Calculated properties

Q: What does HSE06+D3(BJ)//r2SCAN+rVV10 give for Mg_4 on ML 1T-PtSe2 (without surface reaction) (remark: the same calculation in r2SCAN+rVV10 missed its lab check; rests on an intact structure that is metastable against reacting with the surface; the program warned about an electronic state; the flat form isn't level)?
A: The total energy difference, heaped or upright configuration minus flat-lying configuration is 0.22 eV.

Q: What does PBEsol on r2SCAN geometries give for an extra Zn atom in amorphous ZrB2 (relaxed from the largest voids, mean over sites) (remark: the same calculation in r2SCAN missed its lab check; a learned potential made the glass; single hops understate the barrier to diffusion)?
A: The migration barrier of the lowest-energy single hop, relative to its starting site is 1.93 eV and the dissolution energy at the saddle point of the lowest-barrier hop, relative to bulk Zn is 2.35 eV.

Task: estimate the PW6B95-D3(BJ)//ωB97X-D3(BJ) result for the protolytic elimination of HF from SiF4 + (CH3)2NNH2 to form SiF3NHN(CH3)2 in the gas phase (remark: the same calculation in ωB97M-V missed its lab check on activation energies).
Answer: Δ‡H at 298 K (singlet PES, referenced to separated reactants) 102.8 kJ mol⁻¹

Task: estimate the PBEsol result for the Mg–vacancy pair in gold (space group Fm-3m) (in the lowest-lying minimum on its diffusion path) (remark: a rival form or path lies close; this method missed its lab check).
Answer: Ω_rel -7.4 Å3

Task: estimate the ωB97M-V//ωB97X-D3(BJ) result for the gas-phase dissociation Hf(OMe)4(thf)⁺ → Hf(OMe)4 + THF⁺ (thf: tetrahydrofuran) (remark: not checked against measurements).
Answer: ΔE of dissociation at 0 K 1.81 eV

Q: What does DD-PBE0 on HSE06 geometries give for Be replacing Ga paired with a N vacancy in hexagonal gallium nitride (charge +1, spin 1/2, about C3v symmetry, nucleus: Ga with 4 N at 1.94 to 1.97 Å, 5.26 Å from the atom with the most spin, mean of 3 alike) (remark: this charge is never the stable one)?
A: The CQ(⁶⁹Ga) is 4.77 MHz and the net unpaired spin inside the atomic Voronoi polyhedron is 0.002 electrons.

Q: What does r2SCAN on r2SCAN+rVV10 geometries give for a C atom (bonded to 2 H, C and Al, and to Ta of the surface; one of 2 alike) of intact adsorbed AlEt3 on bare cubic TaN(100), distorted (coverage 0.65 per nm²) (remark: the thin slab distorts; the surface is metastable, as it has a lower form)?
A: The C Bader charge (ground state) is -0.73 e, the final-state Bader charge of C, including the core-hole charge is -1.33 e and the adsorbate's uptake of Bader electrons in response to core ionisation (overstates the charge transfer) is 0.38.

Q: What does r2SCAN ΔSCF give for La replacing Hf paired with Si replacing Hf in monoclinic hafnium oxide (charge -1, atom: O with 3 Hf at 2.02 to 2.14 Å, 3.2 Å from the defect) (remark: such values missed their lab check)?
A: The O 1s core-level shift relative to the same site in the perfect crystal is -1.19 eV, the O 1s core-level shift with respect to the site-averaged pristine bulk value is -0.94 eV, the initial-state component of the oxygen 1s XPS chemical shift, referenced to the same crystallographic site in the defect-free host is -1.14 eV and the final-state relaxation contribution to the O 1s BE shift from the perfect-lattice value at the same site is -0.05 eV.

Q: What does r2SCAN give for polar orthorhombic (Pca21) Hf0.5Zr0.5O2 with Sr on 3.12% of the cation sites and W on 3.12% of the cation sites (stress-free, one quasi-random Hf15Zr15SrWO64 cell)?
A: The orientationally averaged static dielectric constant, clamped cell is 25.2, the εa at fixed strain (static, long axis) is 21.4, the static dielectric constant along b at fixed strain is 27.5 and the κ along the polar axis c (static, fixed strain) is 26.8.

Task: estimate the PBEsol result for P21/c Hf0.75Zr0.25O2 with 3.12% of the cations replaced by Ge (fully relaxed, single Hf23Zr8GeO64 SQS).
Answer: orientationally averaged static dielectric constant, clamped cell 18.9, lowest principal static dielectric constant at constant strain 15.7, intermediate principal clamped static permittivity ε^S 19.4 and largest eigenvalue of the static dielectric tensor at fixed strain 21.6

Task: estimate the DD-PBE0 on HSE06 geometries result for Ta replacing Al in wurtzite aluminum nitride (space group P63mc) (charge +1, spin 1/2, about Cs symmetry, nucleus: Ta with 5 N at 1.96 to 2.78 Å, part of the defect and with the most spin).
Answer: net unpaired spin inside the atomic Voronoi polyhedron 0.671 electrons

Task: estimate the r2SCAN+rVV10//rev-vdW-DF2 result for CH3CH2CH2CH3 adsorbed on Al/Cu-terminated θ-CuAl2(101) (remark: the same calculation in rev-vdW-DF2 missed its lab check).
Answer: ΔE_ads (negative for stable adsorption) -0.34 eV and formation energy w.r.t. CH4(g) + H2(g) 1.87 eV

Q: What does harmonic transition-state theory on RPBE//rev-vdW-DF2 give for Rh(cyclo[CCHCHCHCH])(cod)* → Rh(cod)* + cyclo[CCHCHCHCH]* on Rh(111) (cod: 1,5-cyclooctadiene) (remark: an adsorbate's ring lies on the surface, and has nearly left its metal)?
A: The log10(k1/s⁻¹), forward step, T = 200 °C is 7.6, the log10(k1/s⁻¹), forward step, T = 300 °C is 8.6 and the log10(k1/s⁻¹), forward step, T = 400 °C is 9.2.

Task: estimate the PBE0-D3(BJ)//ωB97X-D3(BJ) result for the gas-phase dissociative electron attachment e⁻ + CrO2H(NMe2) → Cr(O)H(NMe2)⁻ + O (remark: not checked against measurements; the double hybrid and the other functionals disagree).
Answer: thermochemical threshold Eth(0 K) 3.36 eV

Q: What does r2SCAN ΔSCF on r2SCAN+rVV10 geometries give for a surface Ni atom (bonded to 9 Ni, and to C and Mo of the adsorbate; 0.1 Å above the adsorbate-free surface's top heavy atom; one of 2 alike) beside reacted Mo(CO)6 (split into C5MoO5 (on Ni) and CO (on Ni)) on clean Ni(111) (at a coverage of 1.20/nm²) (remark: its lab check passed, but had no case like this; other products may be lower; about the mean of a spin-split line)?
A: The Ni 2p3/2 binding energy shift relative to the substrate peak is -0.21 eV, the Ni 2p3/2 CLS in the initial-state approximation, relative to the substrate peak is -0.24 eV and the final-state (screening) contribution to the Ni 2p3/2 binding energy shift from the substrate line is 0.03 eV.

Task: estimate the r2SCAN+rVV10//rev-vdW-DF2 result for a TiBr4 adsorbate on Al-terminated Al3Ti(110) bearing 17.1 H atoms nm⁻² (periodic surface cell of 1.4 square nanometres) (remark: the same calculation in rev-vdW-DF2 missed its lab check on clean surfaces; may include the slab's own magnetism; the program warned about an electronic state; the search may have missed a lower arrangement of the layer; it binds differently on the clean surface).
Answer: adsorption energy difference from the bare surface (positive if weaker) 0.83 eV

Q: What does r2SCAN+rVV10 give for the ligand transfer F* + AlCl(CH3)2 → Cl* + AlF(CH3)2, which hands Cl to a top Zn atom (originally bonded to 5 F; already with 1 Cl in place of as many F) on (110)-oriented ZnF2 surface (in-plane supercell area: 1.65 nm2) (remark: other bonds change too)?
A: The q_Bader(F, reacting atom) at the TS is -0.86 e, the q_Bader(Al, reacting atom) at the TS is 2.50 e and the q_Bader(Cl, reacting atom) at the TS is -0.63 e.

Q: What does r2SCAN with HSE06 band edges give for Rh replacing Al in luzonite-type Ga0.75Al0.25As (ordered alloy) (remark: less sure for a partly filled d or f shell; a charge may not be stable)?
A: The trap level Et − Ev (-2/-1) is 1.62 eV and the trap depth Ec − Et (-2/-1) is 0.05 eV.

Q: What does ωB97M-V/C-PCM//B3LYP-D4 give for the aqueous cleavage of the Si-O bond of Si(C(CH3)3)(OH)2-OSiH3 (a cluster model of a low-k film or a silane's monolayer) by HF with H3O⁺ (3 further explicit waters, etchant at 1 mol/L, its parts already together, associative path) (remark: this method missed its lab check)?
A: The ΔG(separated reactants → product complex) at 25 °C is 7.6 kJ mol⁻¹.

Task: estimate the harmonic transition-state theory on r2SCAN+rVV10//rev-vdW-DF2 result for the reaction HBr* → Br* + H* on Si-terminated tetragonal WSi2(112) precovered with 6.4 Br per nm² (periodic surface cell of 1.24 square nanometres) (remark: the same calculation in rev-vdW-DF2 missed its lab check on clean surfaces' barriers; the layer has a lower arrangement that the search missed; the surface itself rearranges).
Answer: log10 of the reactive uptake coefficient at 300 °C, excluding site blocking by the layer -4.0

Task: estimate the ωB97X-D3(BJ) result for the product complex of the gas-phase silylation Ta((CH3)3CN)(N(CH3)2)3 + SiHCl3 → Ta((CH3)3CN)(N(CH3)2)2(SiCl3) + HN(CH3)2 (singlet state).
Answer: ΔS(298 K, 1 bar) relative to separated reactants -181.6 J/(mol K) and q_Hirshfeld (first reactant fragment) 0.18 e

Task: estimate the PBEsol on r2SCAN geometries result for osmium impurity atoms dissolved in niobium disilicide (space group P6222) (element-rich limits at μi = μi(pure element) or where a vacancy formation energy reaches zero, other compounds neglected) (remark: not checked against measurements).
Answer: activation energy for interstitial diffusion at equilibrium under Nb-rich conditions, referenced to the most stable site 3.80 eV and activation energy for interstitial diffusion at equilibrium under Si-rich conditions, referenced to the most stable site 5.78 eV

Task: estimate the HSE06 result for Au replacing Zn in ordered ZnSe0.25S0.75 (space group P-43m) (ordered alloy).
Answer: shortest Au–S bond length, q = +1 2.37 Å, off-center distance of the Au dopant, charge state +1 0.28 Å, shortest Au–S bond length, q = 0 2.35 Å, off-center distance of the Au dopant, charge state 0 0.42 Å, shortest Au–S bond length, q = -1 2.42 Å and off-center distance of the Au dopant, charge state -1 0.32 Å

Task: estimate the PBEsol result for the band of the Ge-H stretch of GeH bonded to three Si (one mode per cell) at the reacting site after the step SnH4(g) → SnH3* + H* (at neighbouring atoms of two dimers in one row (bare Ge and bare Ge)) on bare Si(001) slab with the (2×1) reconstruction (slab model with a cell area of 2.4 nm²) (remark: not checked against measurements; the product may have lower forms; rough, from few k-points).
Answer: sum of the two in-plane components of the infrared intensity per cell 57 km/mol

Q: What does LAK on r2SCAN geometries give for a Ga atom (neighbours O at 1.81, 1.83, 1.86 and 1.87 Å; nearest metal Ga at 3.02 Å; 2.45 Å from the defect) at interstitial H (charge +1; as a hydroxyl; nearest metals Ga at 2.4 Å, Ga at 2.5 Å, Ga at 2.6 Å, Ga at 3.0 Å and Ga at 3.4 Å) in amorphous indium-gallium oxide (1:5 In:Ga) (remark: such values missed their lab check; a learned potential made the glass)?
A: The gallium-71 quadrupolar coupling C_Q is 14.9 MHz and the asymmetry ηQ of the quadrupole coupling tensor is 0.83.

Q: What does r2SCAN+rVV10 give for the reaction O-H* + ZrCl4 → O-ZrCl3* + HCl (first ligand exchange) on hydroxylated wurtzite ZnO(0001), with 5.6 bridging OH per nm² (1.08 nm² cell) (remark: not checked against measurements; a more strongly bound state lies off this path; the polar slab has an unscreened field)?
A: The E_ads of the unreacted molecule (negative = bound) is -3.53 eV.

Q: What does HSE06 ΔSCF on r2SCAN geometries give for a substitutional Mg atom paired with a substitutional Sn atom in carbon (space group Fd-3m) (charge 0, atom: Mg with 9 C at 1.84 to 2.07 Å and 1 Sn at 2.26 Å, part of the defect) (remark: such values missed their lab check, which had only other elements; one k-point can split like atoms by about 0.3 eV; the frozen core may make Mg's shifts 10 to 20% too large)?
A: The Mg 2p BE shift referenced to the magnesium-on-carbon defect with charge -2 is 5.07 eV.

Q: What does r2SCAN give for an As dangling bond (backed by three Ga) near the interface of HfO2 on GaAs(110) (1.2 Å into the GaAs from interface 2, the lower (110) face of GaAs against HfO2, total charge 0, reaction: As• + HF → As-F + H) (remark: one path at one site in one model; the dangling bond's spin starts on another atom; the released atom ends up bonded, not free; an end point may not be fully relaxed; more than one step, with one saddle converged; the path dips below its start; the reactants have a lower arrangement; only H's modes are counted; not checked against measurements)?
A: The ZPE correction to the forward barrier (H) is -0.170 eV, the ZPE correction to the forward barrier (D) is -0.121 eV, the ΔE_ZPE,rev (H) is -0.089 eV, the ZPE(transition state) − ZPE(final state) for deuterium is -0.063 eV, the ZPE(final state) − ZPE(initial state), H isotope is -0.082 eV and the reaction ZPE change, products minus reactants, with D is -0.058 eV.

Task: estimate the RPBE//r2SCAN+rVV10 result for the removal of one surface atom as GaF3(g) on originally adsorbate-free amorphous InGaZnO4 following an uptake of 3.4 HF per nm² (in-plane supercell area: 1.16 nm2) (remark: not checked against measurements; a rebuilt layer, which a real surface needn't reach; an upper bound; one patch of a glass that a learned potential made).
Answer: ΔE_removal at the most favorable site found, with any ligands drawn from the surface 4.38 eV

Q: What does LAK on r2SCAN geometries give for a Ga atom (with a share of the trapped electrons; neighbours O at 1.94, 1.98 and 2.00 Å; nearest metal Zn at 2.49 Å; 4.29 Å from the defect) at interstitial H (charge -1; as a hydroxyl; nearest metals Zn at 2.4 Å, Zn at 2.5 Å, Zn at 2.6 Å, Zn at 2.7 Å and In at 2.8 Å) in a-InGaZnO (In:Ga:Zn = 1:1:2) (remark: such values missed their lab check; a learned potential made the glass; it may ionize in a larger cell; metals trap two of the electrons, and in HSE06 such forms are almost never as stable as charge +1)?
A: The gallium-71 quadrupolar coupling C_Q is -25.1 MHz and the asymmetry ηQ of the quadrupole coupling tensor is 0.07.

Task: estimate the HSE06 result for W replacing Si in zinc blende Si0.5Ge0.5 (ordered phase of the alloy, minimum-energy defect configuration at each q) (remark: the same atoms are lower as another defect; the spin is unsure; not checked against measurements).
Answer: CTL (0/-1) referenced to the valence band edge, cell volume changed hydrostatically by -1.5% 1.044 eV, CTL (0/-1) referenced to the valence band edge, cell volume changed hydrostatically by +1.5% 1.055 eV, thermodynamic transition level (0/-1) relative to the valence band maximum, uniaxial stress along [110] giving -1% strain, energetically preferred orientation 0.965 eV and thermodynamic transition level (0/-1) relative to the valence band maximum, uniaxial stress along [110] giving +1% strain, energetically preferred orientation 1.003 eV

Q: What does r2SCAN give for an O vacancy holding one H in amorphous Sn-Zn oxide (Sn:Zn = 1:1) (charge +1, with H bonded to Sn at 1.69 Å, and 2.27 Å from the nearest O) (remark: a learned potential made the glass; this method's wavenumbers just missed their lab check)?
A: The ω_max of H (harmonic) is 1978 1/cm and the H Bader charge is -0.32 e.